Simulation summary

gaseous Ge(OH)(Me-amd), name: (N,N'-dimethylacetamidinato)(hydroxo)germanium; r2SCAN-D4//ωB97X-D3(BJ) (remark: not checked against measurements); vertical ionization energy: 7.88 eV; first adiabatic ionization energy: 7.39 eV; EA_ad (rearranged anion structure): 0.14 eV; VDE of the rearranged anion: 1.08 eV
F monomer on monolayer MoS2; rev-vdW-DF2 (remark: the same calculation in r2SCAN+rVV10 missed its lab check on barriers); hopping diffusion barrier E_hop along the lowest-barrier direction: 0.477 eV
SiCl2F2(ads) → SiClF2(ads) + Cl(ads) on Si-terminated NiSi2(111); harmonic transition-state theory on RPBE//rev-vdW-DF2; base-10 logarithm of the per-site reverse rate constant in s⁻¹ at 300 °C and unit coverages: -2.2; log₁₀ of the surface reaction probability per collision from the gas phase at 300 °C: -14.3
aqueous cleavage of the Si-H bond of Si(BH3⁻)(SiH3)(OH)-H (a cluster model of silicon with boron) by water, 3 further explicit waters, in pure water, direct path with no adduct; ωB97M-V/C-PCM//B3LYP-D4 (remark: this method missed its lab check; the change with temperature is unreliable); log10(k_Eyring/s⁻¹) per bond at 80 °C in pure water: -11.2; log10(k_Eyring/s⁻¹) per bond at 160 °C in pure water: -8.4
amorphous InGaZnO4 of low density (5.24 g/cm³), O atom (bonded to 2 In and 2 Zn; 3.36 Å from the defect) at an O vacancy holding one H (charge -1; as H on metal; the missing O was bonded to 2 In and 2 Zn; nearest metals In at 1.7 Å, Zn at 1.8 Å, In at 2.1 Å, Zn at 2.3 Å and Ga at 3.4 Å); HSE06 on r2SCAN geometries (remark: such values missed their lab check; a learned potential made the glass; it may ionize in a larger cell; metals trap two of the electrons, and in HSE06 such forms are almost never as stable as charge +1); ¹⁷O C_Q: 2.17 MHz
amorphous oxide of In and Ga in the atomic ratio 1:2, Ga atom (bonded to 6 O; 2.51 Å from the defect) at interstitial H (charge +1; as a hydroxyl; nearest metals Ga at 2.5 Å, Ga at 2.5 Å, Ga at 2.7 Å, Ga at 3.3 Å and Ga at 3.5 Å); HSE06 on r2SCAN geometries (remark: such values missed their lab check; a learned potential made the glass); NQCC C_Q for Ga-71: 8.2 MHz
elementary step CH3OH* → CH3O* + H* on F-covered Mo(110) with 10.7 preadsorbed F atoms per nm², 1.12 nm² cell; optB88-vdW//rev-vdW-DF2 (remark: the same calculation in rev-vdW-DF2 missed its lab check on clean surfaces' barriers; the layer has a lower arrangement that the search missed; the barrier may be too high, as the path starts above the reactants' lowest state; counts from the reactant's rearranged layer; the top may be too high, as its layer is in a higher form than the reactant's; any barrier to entering the layer is left out); Ea,app (from the gas-phase reactant): -0.28 eV
LaNiGa2 [Cmmm], r2SCAN structure, axes a < c < b; DFT-PBEsol; G/A (ballistic) across (111): 0.674 ×10¹⁵ S/m²
clean Si(001)-(2×1) modelled with a four-dimer supercell, neutral Al atom on Si's site, 1.18 nm² cell; r2SCAN+rVV10 (remark: this method missed its lab check; may include the trapping of the dopant's carrier); E_seg, 9th → 6th layer (negative if favorable): 0.00 eV
native oxide of molybdenum, modeled as amorphous MoO3 with 4.1 OH per nm², reaction O-H* + Hf(NMe2)4 → O-Hf(NMe2)3* + HNMe2 (Hf(NMe2)4 = tetrakis(dimethylamido)hafnium) at a full inhibitor layer of butanethiol (bound by BuSH + OH* → C4H9S* + H2O; 4.1 per nm²), less one molecule per cell,, 1.46 nm² cell, gas at 10 Pa; transition-state theory on rev-vdW-DF2//r2SCAN+rVV10 (remark: not checked against measurements; an upper limit; one patch of a glass that a learned potential made; with estimated vibrations); Arrhenius activation energy of the gaseous product's desorption step, 250 °C: 0.98 eV; log10(k_des/s⁻¹) of the gaseous product at 250 °C: 9.4; log10 of the probability of reaction per gas-surface collision at 250 °C: 0.0
Ta 6-atom cluster supported on TiN(111) with a complete O layer occupying the next layer of N sites, lowest form found, unreacted with the surface; r2SCAN+rVV10 (remark: this method missed its lab check; a larger cell may hold a lower, longer shape; rests on an intact structure that is metastable against reacting with the surface; an idealized termination); energy released per atom when isolated adatoms aggregate into the cluster (positive if exothermic): 0.29 eV; adatom detachment energy (one atom, final state an isolated adatom): 1.15 eV; formation energy per atom with respect to bulk metal: 2.18 eV; per-atom atomization energy of the supported cluster, to free atoms and the bare surface: 6.12 eV; fragmentation energy, N → 3 + 3 atoms, both fragments adsorbed: 3.49 eV
CHNCH2CH2N adsorbed on the Al/Ni-terminated NiAl(110) surface; rev-vdW-DF2; net atoms-in-molecules (AIM) charge of the adsorbate: -2.45 e; work function change upon adsorption at one adsorbate per 0.94 nm²: -0.85 eV; upper end of the adsorbate's harmonic vibrational spectrum: 2976 cm⁻¹